MoWN2 [P-6m2] (P-6m2 order with 25% unlike pairs) was studied in WC, where its mean density of states in a window of roughly ±0.4 eV centred on EF equals 0.572 states/eV per atom.
monoclinic SnTeClI [Cm] was studied in PBE+D3, where its mean density of states in a window of roughly ±0.4 eV centred on EF equals 0.217 states/eV per atom.
Within SCAN, Ti2MgO4 spinel [Fd-3m] (at 5 GPa) is found to have a mean density of states in a window of roughly ±0.4 eV centred on EF of 0.559 states/eV per atom.
In3Cu5O4 [Cm] (at 6 GPa) was studied in DFT-PBE (remark: doubtful), where its mean density of states in a window of roughly ±0.4 eV centred on EF equals 0.180 states/eV per atom.
tetragonal Tl5Te3 [I4/mcm] (+2% biaxial strain in the (100) plane) was studied in DFT-PBEsol, where its mean density of states in a window of roughly ±0.4 eV centred on EF equals 0.347 states/eV per atom, its strain-induced change in total energy equals 4.090 meV per atom and its mean in-plane stress (negative in compression) equals 1.017 GPa.
monoclinic Sn4S4Se3Te [Pm] (on the lattice of W4S4Se3Te) was studied in r²SCAN+rVV10, where its mean density of states in a window of roughly ±0.4 eV centred on EF equals 0.411 states/eV per atom.
Within DFT (LDA), NbW2MoS8 [P3m1] (-1.5% biaxial strain in the (0001) plane, other dimensions held) is found to have a mean density of states in a window of roughly ±0.4 eV centred on EF of 0.198 states/eV per atom.
Within DFT-PBEsol, Mn3Co2Ni7 [P2/m] is found to have a mean density of states in a window of roughly ±0.4 eV centred on EF of 1.288 states/eV per atom, a degree of spin polarisation around EF of 20.99 % and a largest single-site spin moment (m_max) of 2.728 μ_B.